DFT results

1. an O vacancy holding one H in amorphous In-Ga oxide (In:Ga = 1:2), mean over sites: HSE06 (relaxed in HSE06) (remark: a learned potential made the glass; not checked against measurements) lowest single-hop barrier (charge +1, H moves among the metals) 1.41 eV, lowest single-hop barrier (charge +1, from H on metal to a hydroxyl) 1.28 eV
2. O vacancy holding one H in amorphous In-Zn oxide (In:Zn = 5:1), avg. over sites: DFT-r2SCAN (remark: a learned potential made the glass; not checked against measurements; in r2SCAN it would probably ionise first at some sites) lowest single-hop barrier (charge +1, from H on metal to a hydroxyl) 1.09 eV
3. V_O in a-In-Ga-Zn-O (In:Ga:Zn = 1:2:1), avg. over sites: DFT-r2SCAN (remark: a learned potential made the glass; not checked against measurements) lowest single-hop barrier (charge +2, the vacancy moves) 0.57 eV
4. hydrogen interstitial defect in a-In-Zn-O, In/Zn = 1/1, avg. over sites: DFT-HSE06 (remark: a learned potential made the glass; not checked against measurements; only 6 of 28 sites gave a value; in r2SCAN it would probably ionise first at some sites; a larger cell would probably lower r2SCAN's barrier at most sites) lowest single-hop barrier (charge -1, from H on metal to a hydroxyl) 0.89 eV
5. O vacancy holding one H in amorphous Ga-Zn oxide (Ga:Zn = 2:1), avg. over sites: DD-PBE0 (remark: a learned potential made the glass; not checked against measurements) lowest single-hop barrier (charge +1, from H on metal to a hydroxyl) 1.46 eV, lowest single-hop barrier (charge +1, H moves among the metals) 1.91 eV
6. one H atom captured in an O vacancy in a-InGaZnO_x (In:Ga:Zn = 4:1:1), average over 4 sites with 4 In around the site: DFT-HSE06 (remark: a learned potential made the glass; not checked against measurements; in r2SCAN it would probably ionise first at some sites) lowest single-hop barrier (charge +1, from H on metal to a hydroxyl) 1.07 eV, lowest single-hop barrier (charge +1, H moves among the metals) 1.77 eV
7. interstitial H in amorphous In-Ga-Zn-O with an In:Ga:Zn atomic ratio of 2:1:1, avg. over sites: HISS (remark: a learned potential made the glass; not checked against measurements; only 8 of 32 sites gave a value; in r2SCAN it would probably ionise first at some sites; a larger cell would probably lower r2SCAN's barrier at most sites) lowest single-hop barrier (charge -1, from H on metal to a hydroxyl) 1.35 eV
8. V_O+2H complex in a-InGaO (In:Ga = 1:5), avg. over sites: HSE06 (relaxed in HSE06) (remark: a learned potential made the glass; not checked against measurements) lowest single-hop barrier (charge 0, H moves among the metals) 0.99 eV, lowest single-hop barrier (charge 0, from two H on metals to one H on metal and a hydroxyl) 1.24 eV, lowest single-hop barrier (charge 0, from two H on metals to H2) 1.54 eV
9. hydrogen substituting for oxygen (H_O) in a-InGaZnO4 at a low density of 5.24 g/cm³, avg. over sites: HISS (remark: a learned potential made the glass; not checked against measurements) lowest single-hop barrier (charge +1, from H on metal to a hydroxyl) 1.59 eV, lowest single-hop barrier (charge +1, H moves among the metals) 1.42 eV
10. an O vacancy in amorphous In-Ga-Zn oxide (In:Ga:Zn = 2:3:1), mean over 3 sites with 1 In + 2 Ga + 1 Zn around the O site: DFT-HSE06 (remark: a learned potential made the glass; not checked against measurements) lowest single-hop barrier (charge +2, the vacancy moves) 0.83 eV
11. an O vacancy holding one H in amorphous In-Zn oxide (In:Zn = 2:1), mean over sites: DFT-HSE06 (remark: a learned potential made the glass; not checked against measurements; in r2SCAN it would probably ionise first at some sites) lowest single-hop barrier (charge +1, from H on metal to a hydroxyl) 1.20 eV, lowest single-hop barrier (charge +1, H moves among the metals) 1.23 eV
12. O vacancy binding two H atoms in amorphous In-Ga-Zn-O (In:Ga:Zn = 1:1:4), avg. over sites: HSE06 (relaxed in HSE06) (remark: a learned potential made the glass; not checked against measurements; a larger cell would probably lower r2SCAN's barrier at some sites) lowest single-hop barrier (charge 0, from two H on metals to H2) 1.64 eV